[GGA-PBEsol] monoclinic SiO2 (space group No. 9): G_VRH = 22.83 GPa, Young's modulus (Voigt–Reuss–Hill average) = 47.94 GPa, ν_VRH = 0.050, speed of sound (longitudinal, polycrystalline) = 4.740 km/s, polycrystalline shear wave velocity = 3.263 km/s [expt.: SiO2 (amorphous): shear modulus = 30 GPa (288 K, fibre), Poisson's ratio = 0.17, transverse speed of sound = 3.76 km/s; SiO2 (amorphous, fused quartz): longitudinal speed of sound = 5968 m/s; SiO2 (amorphous, vitreous): Young's modulus = 73 GPa (298 K)]
[MACE-MPA-0 (machine-learned potential)] orthorhombic VPd2Zn (space group No. 69): G_VRH = 61.41 GPa, Young's modulus (Voigt–Reuss–Hill average) = 160.6 GPa, ν_VRH = 0.308, speed of sound (longitudinal, polycrystalline) = 4.851 km/s, polycrystalline shear wave velocity = 2.556 km/s, Debye temperature Θ_D from the average sound velocity = 348.6 K